First-principles data

Task: estimate the r2SCAN+rVV10 result for AgCu2O4Sb (Pm).
Answer: formation energy -0.90 eV per atom

Q: What does r2SCAN+U give for Al2CrCu3O6 (C2/m)?
A: The formation energy is -2.17 eV per atom.

Task: estimate the HSE06 result for BeC2O6Pb (C2).
Answer: formation energy -1.71 eV per atom

Task: estimate the r2SCAN+rVV10 result for MgGe2Bi2 (R-3m).
Answer: formation energy 0.15 eV per atom

Task: estimate the r2SCAN+rVV10 result for Bi2MnS6Sn (R3).
Answer: formation energy -0.53 eV per atom

Q: What does r²SCAN give for BeFe3Si2Zr3 (P-62m)?
A: The formation energy is -0.52 eV per atom.

Q: What does r2SCAN+rVV10 give for Cu2SnO5 (C2/c)?
A: The formation energy is -1.01 eV per atom.

Task: estimate the r2SCAN+U result for AlCoFeIn2O7 (P6_3mc).
Answer: formation energy -2.06 eV per atom

Q: What does r2SCAN+rVV10 give for Ge3Sb4 (P-43m)?
A: The formation energy is 0.12 eV per atom.

Q: What does HSE06 give for AlAs2MnO8 (C2)?
A: The formation energy is -1.76 eV per atom.

Task: estimate the r²SCAN result for Co2N3NbSr (P4/nmm).
Answer: formation energy -0.53 eV per atom

Task: estimate the r²SCAN result for NO3Ti4 (Pm-3m).
Answer: formation energy -2.38 eV per atom

Q: What does r²SCAN give for CuHg2Pt2 (I4/mmm)?
A: The formation energy is -0.01 eV per atom.

Task: estimate the r²SCAN result for Cu2Li2O3 (C2/c).
Answer: formation energy -1.25 eV per atom

Q: What does r²SCAN give for CoSiTi2VZn (Cmcm)?
A: The formation energy is -0.45 eV per atom.

Q: What does r2SCAN+rVV10 give for BaLaLiO6Te (R3)?
A: The formation energy is -2.59 eV per atom.

Task: estimate the r²SCAN result for CuIn2GeO6 (Pbcm).
Answer: formation energy -1.61 eV per atom

Q: What does r²SCAN give for N3Si2Y (Pnma)?
A: The formation energy is -1.39 eV per atom.

Task: estimate the r2SCAN+rVV10 result for Bi3Sc3Si4 (P6_3/mmc).
Answer: formation energy -0.15 eV per atom

Q: What does r²SCAN give for RbCo3Ru4O12 (Im-3)?
A: The formation energy is -1.20 eV per atom.

Q: What does r2SCAN+U+rVV10 give for Cl7Fe2Tl2 (Imma)?
A: The formation energy is -1.12 eV per atom.

Q: What does r2SCAN+rVV10 give for SbTe3V4 (P6_3/mmc)?
A: The formation energy is -0.51 eV per atom.

Q: What does r2SCAN+rVV10 give for AlWO5 (P-421m)?
A: The formation energy is -2.49 eV per atom.

Q: What does r²SCAN give for CuHfO3 (P2_1)?
A: The formation energy is -2.55 eV per atom.

Q: What does r2SCAN+U+rVV10 give for FeO6SnTi (Cm)?
A: The formation energy is -2.15 eV per atom.

Task: estimate the r²SCAN result for BaMg2Sb2 (P-3m1).
Answer: formation energy -0.97 eV per atom

Task: estimate the r²SCAN result for Al3B2Mn4Ni9 (R-3m).
Answer: formation energy -0.32 eV per atom

Q: What does r²SCAN give for Be5MgP4 (P2/m)?
A: The formation energy is -0.44 eV per atom.

Q: What does r²SCAN give for Y2Cu2MgS5 (P21/c)?
A: The formation energy is -1.60 eV per atom.

Task: estimate the r²SCAN result for NiSe (P42/mmc).
Answer: formation energy -0.23 eV per atom
In experiments on NiSe (phase not stated), the formation enthalpy is -74.9 kJ/mol (298 K).

Task: estimate the r2SCAN+U result for Cu2SeO6 (P-1).
Answer: formation energy -0.71 eV per atom

Task: estimate the r²SCAN result for Co3MoNi3 (P6_3/m).
Answer: formation energy 0.02 eV per atom